Al2AsSb [P-4m2], +2.4% biaxial strain in the (001) plane, other dimensions held by DFT (r2SCAN) (remark: without LO-TO splitting) → top optical phonon 346 cm⁻¹
trigonal Hg6Se5Te [P3m1] by DFT (r2SCAN) (remark: without LO-TO splitting) → top optical phonon 173 cm⁻¹
monoclinic Ti7MnGe4 [C2/m], -0.8% biaxial strain in the (001) plane by DFT (r2SCAN) (remark: without LO-TO splitting) → top optical phonon 374 cm⁻¹
orthorhombic CrB4 [Immm], +1.6% biaxial strain in the (001) plane, other dimensions held by DFT-PBEsol (remark: without LO-TO splitting) → top optical phonon 941 cm⁻¹
tetragonal NaCuC2 [P4/mmm], -0.5% uniaxial strain along [100] by r2SCAN+D4 (remark: without LO-TO splitting) → top optical phonon 2004 cm⁻¹
Sn5SSe3Te [R3m] by PET-OMAD-S (machine-learned potential) (remark: without LO-TO splitting) → top optical phonon 194 cm⁻¹
Ni3AgN [Pm-3m], -1.5% biaxial strain in the (001) plane by DFT (r2SCAN) (remark: without LO-TO splitting) → top optical phonon 574 cm⁻¹
monoclinic Ag2Te2Se [C2/m], +3.6% shear strain between [100] and [010] by optB88-vdW (remark: without LO-TO splitting) → top optical phonon 165 cm⁻¹
rhombohedral Cd7S2Se3Te2 [R3m] by PET-OMAD-S (machine-learned potential) (remark: without LO-TO splitting) → top optical phonon 279 cm⁻¹
orthorhombic HgSnBiAs [I2_12_12_1] by DFT (r2SCAN) (remark: without LO-TO splitting) → top optical phonon 195 cm⁻¹
Y4Hf3ZrSb4 [C2/m] by DFT (r2SCAN) (remark: without LO-TO splitting) → top optical phonon 210 cm⁻¹
hexagonal AlCu [P6/mmm], -1.2% uniaxial strain along [1-100] by DFT (r2SCAN) (remark: doubtful: the k-mesh, or the interpolation on it, may be too coarse; without LO-TO splitting) → top optical phonon 361 cm⁻¹
SiSSe [Ima2] by r2SCAN+D3(BJ) (remark: without LO-TO splitting) → top optical phonon 589 cm⁻¹
rhombohedral Y2SiS [R-3m] by HSEsol (remark: without LO-TO splitting) → top optical phonon 339 cm⁻¹
orthorhombic La2Zn4AlGa3 [C222] by DFT (r2SCAN) (remark: without LO-TO splitting) → top optical phonon 263 cm⁻¹
trigonal TiAs2O6F2 [P-3] by rVV10 (remark: without LO-TO splitting) → top optical phonon 884 cm⁻¹
orthorhombic MgCdHgTe3 [Imm2] by DFT-PBEsol (remark: without LO-TO splitting) → top optical phonon 257 cm⁻¹
trigonal CMo2 [P-3m1], +0.75% biaxial strain in the (10-10) plane by hybrid DFT (HSE06) (remark: without LO-TO splitting) → top optical phonon 632 cm⁻¹
orthorhombic MoPt2 [Immm], -3% uniaxial strain along [010], other dimensions held by PET-OMAD-S (machine-learned potential) (remark: without LO-TO splitting) → top optical phonon 209 cm⁻¹
rhombohedral BaCa3Ge8 [R32], -4.5% uniaxial strain along [0001] by N12 (remark: without LO-TO splitting) → top optical phonon 254 cm⁻¹
rhombohedral PbSnO3 [R-3], at 6 GPa by DFT-PBEsol (remark: without LO-TO splitting) → top optical phonon 620 cm⁻¹
Ba2SrGa2O6 [C2/m] by DFT-PBEsol (remark: without LO-TO splitting) → top optical phonon 736 cm⁻¹
monoclinic Ca2O2Cl3 [C2/m], -2% uniaxial strain along [100] by hybrid DFT (HSE06) (remark: without LO-TO splitting) → top optical phonon 1229 cm⁻¹
monoclinic CaPtAs2O8 [C2/m], -1% biaxial strain in the (001) plane by DFT-PBEsol (remark: without LO-TO splitting) → top optical phonon 912 cm⁻¹
cubic HfCuSn [F-43m] by DFT-PBEsol (remark: without LO-TO splitting) → top optical phonon 204 cm⁻¹
rhombohedral Ge3Sb2Se2Te4 [R3m] by r2SCAN+rVV10 (remark: without LO-TO splitting) → top optical phonon 196 cm⁻¹
tetragonal BSi2As [I-42d] by DFT (r2SCAN) (remark: without LO-TO splitting) → top optical phonon 756 cm⁻¹
tetragonal ZrRuAuZn [I-4m2] by MACE-MPA-0 (machine-learned potential) (remark: without LO-TO splitting) → top optical phonon 195 cm⁻¹
tetragonal YFe2P2 [I4/mmm], on the lattice of YRu2P2 by DFT-PBEsol (remark: without LO-TO splitting) → top optical phonon 337 cm⁻¹
tetragonal Sc2ZrGaC [P4/mmm] by HISS (remark: without LO-TO splitting) → top optical phonon 605 cm⁻¹
cubic BaSr3O4 [Pm-3m], +2% biaxial strain in the (001) plane by rigid-ion Morse (force field) (remark: without LO-TO splitting) → top optical phonon 450 cm⁻¹
monoclinic SrLaO4 [Cm], +2.25% biaxial strain in the (100) plane by DFT-PBEsol (remark: without LO-TO splitting) → top optical phonon 1021 cm⁻¹